compound & symmetry & functional & calculated band-gap energy [eV] \\
\hline
orthorhombic Nb2SiO7 & F222 & r²SCAN+rVV10 & 2.99 \\
hexagonal Cu3ScO3 & P63/mcm & r2SCAN & 1.17 \\
monoclinic RhHfO2(BO3) & Cc & r2SCAN & 1.89 \\
rhombohedral LaCuRe2O6 & R32 & HSE06 & 2.45 \\
Ba2SrFeN3 & C2/m & r2SCAN & 0.67 \\
orthorhombic Al2ZrO5 & Cmcm & r2SCAN & 5.34 \\
orthorhombic Sn2NbTe6 & Pcc2 & r²SCAN+rVV10 & 0.00 \\
trigonal Fe4Al2O9 & P-3c1 & HSE06 & 3.21 \\
orthorhombic Mg2Si3Te6S2 & Fmm2 & HSE06 & 1.81 \\
Cu2GeTeSe2 & Imm2 & HSE06 with spin-orbit coupling & 0.39 \\
rhombohedral Ti3Cu3Sb4 & R3m & r²SCAN+rVV10 & 0.00 \\
monoclinic PtSi2P4 & P21/c & r²SCAN+rVV10 & 0.28 \\
V6SiO8 & P63mc & HSE06 & 2.77 \\
tetragonal Li4Mn4CN2S & P4/mmm & r2SCAN & 0.81 \\
hexagonal VMnSi & P-62m & r2SCAN & 0.00 \\
triclinic Cs4K4CrO5(N3)3F & P1 & r²SCAN+rVV10 & 0.61 \\